First-principles data

Crystal; Symmetry; Case; Functional; Remark; Result
carbon; Fd-3m; Be–N complex (Be_C–N_C), charge 0, spin 1/2, about Cs symmetry, nucleus: C with 3 C at 1.50 to 1.53 Å and 1 Be at 1.64 Å, 2.7 Å from the atom with the most spin, mean of 2 alike; hybrid DFT (HSE06); -; "¹³C Fermi contact term a 20.2 MHz; ¹³C anisotropic hyperfine parameter b (A∥ = a + 2b) 8.77 MHz; net spin within the atom's Voronoi cell 0.065 electrons; l = 0 projected spin population in the atom's PAW sphere 0.004 electrons; integrated p spin density inside the atomic PAW sphere 0.044 electrons"
3C-silicon carbide; -; C–H complex (C_Si–Hᵢ), 3C polytype, charge 0, spin 1/2, about C3v symmetry, nucleus: C with 1 H at 1.09 Å and 3 Si at 1.85 Å, 2.74 Å from the atom with the most spin; r²SCAN on HSE06 geometries; in a test radical the isotropic part was over 25% off the all-electron value; "¹³C Fermi contact term a 45.2 MHz; ¹³C anisotropic hyperfine parameter b (A∥ = a + 2b) 4.75 MHz"
α-alumina; -; C–Mg complex (C_O–Mg_Al), charge -1, spin 1, about C1 symmetry, nucleus: C with 3 Al at 1.90 to 2.07 Å and 1 Mg at 2.20 Å, part of the defect and with the most spin; PBEsol on HSE06 geometries; -; "¹³C Fermi contact term a 27.0 MHz; ¹³C anisotropic hyperfine parameter b (A∥ = a + 2b) -33.2 MHz; net spin within the atom's Voronoi cell 1.403 electrons"
monoclinic gallium oxide; -; C–Fe complex (C_O–Fe_Ga), charge +1, spin 2, on the Ga site with 6 O at a mean 2.00 Å and the O site with 3 Ga at a mean 1.87 Å, about Cs symmetry, nucleus: C with 1 O at 1.44 Å, 2 Ga at 1.99 Å and 1 Fe at 2.09 Å, part of the defect, 2.09 Å from the atom with the most spin; DD-PBE0 on HSE06 geometries; may be spin-contaminated; "¹³C Fermi contact term a -10.9 MHz; ¹³C anisotropic hyperfine parameter b (A∥ = a + 2b) -9.94 MHz; net spin within the atom's Voronoi cell -0.418 electrons"